1. CdSb (Pmmm, No. 47): PW91 (remark: doubtful: it includes the strain energy of another functional's geometry) energy relative to the Pbca structure 153.0 meV/atom
2. WO3 (P4/nmm): DFT (LDA) energy relative to the Pbca structure 8.85 meV/atom
3. CdAs (F-43m, No. 216): PET-MAD-S 1.6 (machine-learned potential) energy relative to the Pbca structure 309.3 meV/atom
4. TiO2-B: DFT-PBEsol energy relative to the Pbca structure -5.59 meV/atom
5. pyrite-type PdS2 (Pa-3, No. 205): DFT-PBEsol (remark: doubtful: it includes the strain energy of another functional's geometry) energy relative to the Pbca structure 10.19 meV/atom
6. rutile HfO2: DFT-r2SCAN (remark: doubtful: it includes the strain energy of another functional's geometry) energy relative to the Pbca structure 26.73 meV/atom